crystal & symmetry & case & method & remark & electron effective mass m* [m_0] \\
\hline
In₂GaSe₃ & P1 & - & DFT-LDA & - & 0.07 \\
AuI & P4₂/ncm & nanosheet, layer count 2 & PBE+D3(BJ) & - & 0.74 \\
Ge₃N₂O₃ & Cmcm & - & DFT (PBEsol) & - & 0.21 \\
Zn4S3Te & P3m1 & - & RPBE & - & 0.16 \\
ordered Cd₀.₅Mg₀.₅Cl₂ & C2/m & - & PBE+D3(BJ) & - & 0.45 \\
CdInGaO₄ & Imma & - & DFT (PBE) & - & 0.16 \\
InGa5Se4S2 & Cm & sheet, 1 layer & PBE+D3(BJ) & - & 0.18 \\
GeAsSe & Pnna & nanosheet, layer count 2 & r²SCAN+D3(BJ) & - & 0.70 \\
Sn₃GeS₄Se₄ & P3m1 & nanosheet, layer count 2 & vdW-DF-C09 & - & 0.36 \\
InTe & P6̄m2 & nanosheet, thickness 1 layer & PBE+D3(BJ) & doubtful & 0.15 \\
Al₆SbAs₅ & P31m & - & DFT (PBEsol) & - & 0.14 \\
In₃AlGaN₅ & Cm & - & r2SCAN meta-GGA & - & 0.11 \\